Simulation summary

Mn2Ga (space group No. 139) was studied in r²SCAN, where its DOS at EF equals 0.82 per eV per atom.
BaCuIn4 (space group No. 51) was studied in r²SCAN, where its DOS at EF equals 0.33 per eV per atom.
Within r2SCAN+rVV10, MnNb3Se8 (space group No. 187) is found to have a DOS at EF of 0.35 per eV per atom.
Within r2SCAN+rVV10, Sn6Te5Se (space group No. 12) is found to have a DOS at EF of 0.006 per eV per atom.